Calculated properties

Calculations on one extra P atom in CoSi in P2_13, cubic (on a Si site, having kicked out the Si atom) with PBEsol + defect scattering theory (remark: not checked against measurements; only the initial slope, as a whole at.% may add far less; may not be converged with the cell's size; less reliable, as a host atom has left its site) yield a specific residual resistivity (dilute limit) of 2410 μΩ cm per at.%. With r2SCAN ΔSCF on r2SCAN+rVV10 geometries, we obtain for a surface N atom (bonded to 3 Al, and to Hf of the adsorbate; 0.1 Å above the adsorbate-free surface's top heavy atom) beside intact adsorbed Hf(NMe2)4 on clean AlN(10-10) (at a coverage of 0.59/nm²) (remark: its lab check passed, but had no case like this; partly dissociated, with a bond stretched by over 18%) a binding energy Eb of the nitrogen 1s level with respect to the vacuum level of the surface without adsorbates (calibrated to one measured line) of 401.44 eV, a ΔEB(N 1s) relative to the substrate line of 0.33 eV, a N 1s XPS shift due to initial-state effects, measured from the substrate's own peak of 0.55 eV and a final-state (screening) contribution to the N 1s binding energy shift from the substrate line of -0.22 eV. Calculations on a pair made of S on the O site and Ti on the Hf site in monoclinic HfO2 (charge +1, spin 1/2, on the O site with 3 Hf at a mean 2.08 Å, about C1 symmetry, nucleus: S with 1 O at 2.27 Å, 1 Ti at 2.32 Å and 3 Hf at 2.49 to 2.87 Å, part of the defect and with the most spin) with r2SCAN on HSE06 geometries (remark: this charge is never the stable one) yield an e²Qq/h of ³³S of -30.0 MHz and a local spin population from Voronoi analysis of 0.494 electrons. Calculations on H3PO4-promoted Si–N hydrolysis of the silicon nitride model cluster SiF3-NHSiF3 in water (extra explicit waters: 3, etchant: 1 M, mechanism: associative, path: alternative to the lowest found) with r2SCAN-D4/SMD//B3LYP-D4 (remark: this method missed its lab check; rough, as a constrained structure stands in for a saddle; ωB97M-V's Si-N barriers are far below those from measured etch rates) yield an activation free energy at 25 °C (largest rise from the reactants or any earlier minimum) of 26.2 kJ/mol. Calculations on the gas-phase silylation reaction HfI4 + SiH2Cl2 → Hf(SiHCl2)I3 + HI with transition-state theory with Eckart tunneling on r2SCAN-D4//ωB97X-D3(BJ) (remark: not checked against measurements) yield a log₁₀ of the rate coefficient in cm³ molecule⁻¹ s⁻¹ at 100 °C in the high-pressure limit of -39.4, a log₁₀ of the rate coefficient in cm³ molecule⁻¹ s⁻¹ at 200 °C in the high-pressure limit of -34.1, a log₁₀ of the rate coefficient in cm³ molecule⁻¹ s⁻¹ at 300 °C in the high-pressure limit of -30.6 and a log₁₀ of the rate coefficient in cm³ molecule⁻¹ s⁻¹ at 400 °C in the high-pressure limit of -28.1. With HSE06 (partly with r2SCAN force constants) + T-matrix and Boltzmann transport, we obtain for Au on In's site in zinc-blende InAs in F-43m (neutral, 2 unpaired electrons, 1e20 defects/cm³) (remark: the same calculation in r2SCAN missed its lab check; leaves out scattering by the defect's spin or reorientation; from a small supercell, whose images affect the defect strongly) a LTC at room temperature with the defect modelled solely by its mass difference ΔM of 19.7 W m⁻¹ K⁻¹ and a κ_lat at room temperature with the defect modeled as a pure force-constant perturbation of 10.1 W m⁻¹ K⁻¹. Calculations on Mo on the Al site in alpha-Al2O3 (N↑ − N↓ equivalent to 2 μB at q = -1 and 1 μB at q = -2) with HISS (remark: this method missed its lab check) yield a trap level Et − Ev (-/2-) of 8.62 eV and a trap depth Ec − Et (-/2-) of 0.83 eV. Calculations on polar orthorhombic (Pca21) ZrO2 with La on 6.25% of the cation sites and compensating vacancies on 1.56% of the O sites (clamped to the polar phase's (111) plane at -2% biaxial strain, in its own lowest orientation, one quasi-random Zr30La2O63 cell) with r2SCAN+rVV10 yield a Bader charge of La (average) of 2.14 e, a Bader charge of Zr (average) of 2.68 e and a Bader charge of O (average) of -1.34 e. Calculations on an extra La atom in amorphous Ti38B25N37 (relaxed from the largest voids, mean over sites) with RPBE on r2SCAN geometries (remark: not checked against measurements; a learned potential made the glass) yield a formation energy in the La-rich limit (bulk La reference) of -0.01 eV. Calculations on subsurface interstitial F under the Nb(110) surface (1.6 F atoms/nm², most stable site up to 2.15 Å deep) with rev-vdW-DF2 yield a height h of F above the top atoms of the bare surface of -2.18 Å, a F–Nb NN distance of 2.07 Å and a q_Bader(F) of -0.86 e. With HSE06 on r2SCAN geometries, we obtain for an In atom (bonded to 6 O; 3.39 Å from the defect) at an O vacancy holding two H (charge 0; as two H on metals; the missing O was bonded to 3 In and 1 Ga; nearest metals In at 2.1 Å, Ga at 2.2 Å, In at 2.3 Å, In at 2.4 Å and In at 3.3 Å) in amorphous indium gallium oxide with an atomic In:Ga ratio of 3:1 (remark: such values missed their lab check, which had only other elements; a learned potential made the glass) a ¹¹⁵In C_Q of 124 MHz. With r2SCAN, we obtain for an O atom (bonded to 4 In; 3.57 Å from the defect) at an O vacancy (charge +2; the missing O was bonded to 4 In; nearest metals In at 2.2 Å, In at 2.4 Å, In at 2.7 Å, In at 2.8 Å and In at 3.5 Å) in a-InGaZnO (In:Ga:Zn = 10:1:1) (remark: such values missed their lab check; a learned potential made the glass) a ¹⁷O C_Q of -1.10 MHz and a quadrupolar asymmetry parameter ηQ of 0.72. Calculations on a Si atom (bonded to 3 Si at 2.31 to 2.34 Å and 1 In at 2.52 Å; bonded to the added In; 5.2 Å into the Si from the interface) at In on Si's site with added H (charge 0; 3.2 Å into the Si from the interface) in a stack of Si(001)–SiO2 interface with r2SCAN ΔSCF on HSE06 geometries (remark: atoms' shifts narrowly missed their lab check; one small model of the interface; the frozen core made Si's shifts 12% too large in test molecules) yield a change in the same atom's Si 2p binding energy on introducing the defect of -0.40 eV. Calculations on Li on Be's site next to interstitial H in wurtzite BeO in P63mc (charge 0, Cs symmetry, atom: the defect's Li, with 1 H, 4 O and 3 Be as neighbours) with r2SCAN yield a largest wavenumber from the one-atom partial Hessian (rest of the lattice frozen) of 775 1/cm, a ν̃_E (intermediate-stiffness axis, all other atoms fixed) of 725 1/cm and an Einstein wavenumber along the softest principal axis (all other atoms fixed) of 603 1/cm. With ωB97M-V/SMD//B3LYP-D4, we obtain for the aqueous cleavage of the Si-Br bond of Si(SiH3)3-Br (a cluster model of silicon after a halogen's etch) by HO2⁻ (keeping its O-O bond) (3 extra explicit H2O, [etchant] = 1 M, associative pathway) (remark: this method missed its lab check; rough, as its top isn't a saddle) an activation free energy at 25 °C (largest rise from the reactants or any earlier minimum) of 18.0 kJ/mol, a per-bond log10 TST rate (rate in s⁻¹) for 1 M etchant at T = 25 °C of 9.6 and an Eyring log(k2/M⁻¹ s⁻¹) per bond at 25 °C and infinite dilution of 9.6. Calculations on W3 cluster adsorbed on clean RuAl(110) (lowest-energy structure found, unreacted with the surface) with PBEsol (remark: the same calculation in r2SCAN+rVV10 missed its lab check) yield a binding energy per atom relative to isolated adatoms (positive = bound) of 0.15 eV, an energy required to detach a single atom from the cluster onto the bare surface as an isolated adatom of 0.22 eV, an energy per atom relative to the bulk metal of 1.80 eV and a binding energy per atom relative to free atoms (positive = bound) of 7.34 eV. With detailed balance with unit sticking on optB88-vdW//rev-vdW-DF2, we obtain for the Al(N(CH3)2)2Cp adsorbate on Al-terminated Ni2Al3(10-11) (remark: the same calculation in rev-vdW-DF2 missed its lab check on binding energies; an adsorbate's ring lies on the surface, and has nearly left its metal) a log10 of the thermal desorption rate constant k_des in s⁻¹ at 200 °C of -13.7, a log10 of the thermal desorption rate constant k_des in s⁻¹ at 300 °C of -7.4 and a log10 of the thermal desorption rate constant k_des in s⁻¹ at 400 °C of -3.0. With r2SCAN on r2SCAN+rVV10 geometries, we obtain for an O atom (bonded to 2 O, and to Zr of the surface) of intact adsorbed O3 on pristine monoclinic ZrO2(-111) (at a coverage of 0.75/nm²) (remark: less sure, as electrons probably drifted into a level that the hole pulls down) a Bader charge on O in the core-hole state, including the charge of the hole of -0.04 e and an increase in the adsorbate's Bader electron population with the core hole (an overestimate of the charge transfer) of 0.49. Calculations on the SiHN(CH3)2* fragmentation step giving N(CH3)2* + SiH* on a CoSi2(110) slab with an Co/Si mixed termination with harmonic transition-state theory on r2SCAN+rVV10//rev-vdW-DF2 (remark: the same calculation in rev-vdW-DF2 missed its lab check on barriers) yield a lg(k_fwd/s⁻¹) at 200 °C of 6.5, a lg(k_fwd/s⁻¹) at 300 °C of 7.4, a lg(k_fwd/s⁻¹) at 400 °C of 8.1 and a log₁₀(k_−1/s⁻¹), reverse step, per site with θ = 1 for each reacting adsorbate, T = 300 °C of 0.4. With PBEsol + a Boltzmann size-effect model, we obtain for monoclinic CoGe in C2/m (averaged over orientations, single crystal with fully diffuse surfaces) (remark: not checked against measurements; its bulk resistivity comes from a calculation that missed its lab check) a resistivity of a 5 nm wide square wire at 295 K of 74.2 μΩ-cm, a resistivity of a 10 nm wide square wire at 295 K of 53.1 μΩ-cm, a resistivity of a 20 nm wide square wire at 295 K of 42.2 μΩ-cm and a resistivity of a 50 nm wide square wire at 295 K of 35.7 μΩ-cm. With transition-state theory with Eckart tunneling on r2SCAN-D4//ωB97X-D3(BJ), we obtain for the gas-phase reaction TaBr3F2 + HF → TaBr2F3 + HBr (remark: the same calculation in ωB97M-V missed its lab check on rates) a log₁₀ of the rate coefficient in cm³ molecule⁻¹ s⁻¹ at 100 °C in the high-pressure limit of -10.6, a log₁₀ of the rate coefficient in cm³ molecule⁻¹ s⁻¹ at 200 °C in the high-pressure limit of -11.1, a log₁₀ of the rate coefficient in cm³ molecule⁻¹ s⁻¹ at 300 °C in the high-pressure limit of -11.3 and a log₁₀ of the rate coefficient in cm³ molecule⁻¹ s⁻¹ at 400 °C in the high-pressure limit of -11.5. Calculations on a Ga atom (neighbours O at 1.87, 1.89, 1.95 and 2.20 Å; H at 1.62 Å; nearest metal Zn at 3.03 Å; 1.62 Å from the defect) at an O vacancy holding one H (charge -1; as H on metal; the missing O was bonded to 1 In, 1 Ga and 2 Zn; nearest metals Ga at 1.8 Å, Zn at 1.8 Å, In at 2.4 Å, Zn at 2.4 Å and Ga at 2.6 Å) in a-InGaZnO (In:Ga:Zn = 3:2:1) with LAK ΔSCF on r2SCAN geometries (remark: not checked against measurements; a learned potential made the glass; it may ionize in a larger cell; metals trap two of the electrons, and in HSE06 such forms are almost never as stable as charge +1; without the cell's charged background, about 0.2 eV higher per unit of positive charge) yield a Ga 2p core-level binding energy shift relative to the Ga average in the defect-free film of -0.23 eV. With one-shot HSE06 on r2SCAN+rVV10 orbitals and geometries, we obtain for a vacuum-separated Hf0.5Zr0.5O2 (001) slab containing 6 cation planes and constructed from the non-centrosymmetric orthorhombic structure (space group Pca2_1) (polar c axis, alternating Hf/Zr planes, (1×2) surface cell, 1 O²⁻ added to the positive face and as many removed from the negative face per 53 Å²) (remark: not checked against measurements; it may have no barrier to the lower form; rough, as the bare film leaves this phase; only metastable) an energy of the modified slab minus that of the bare slab, per pair of charges added to the faces of 3.080 eV. Calculations on the reactant-side complex (gas-phase ligand exchange, RhHF5 + AlH3 → RhH2F4 + AlH2F) (quartet electronic state) with r2SCAN-D4//ωB97X-D3(BJ) (remark: not checked against measurements; a species has a lower, rearranged form) yield a relative enthalpy ΔH at 298 K (isolated reactants taken as zero) of -347.5 kJ/mol.